DFT-PBEsol predicts that ordered Mn<sub>3</sub>Si<sub>0.75</sub>Ge<sub>0.25</sub> (Pm-3m, no. 221) (remark: doubtful) has a density of states within about 0.4 eV of the Fermi level of 0.830 states/eV per atom, a spin polarisation near the Fermi level of 73.56 %, a largest spin moment on one atom of 2.379 μB and an energy of mixing from Mn3Si and Mn3Ge in the Fm-3m structure of 2.498 meV/atom.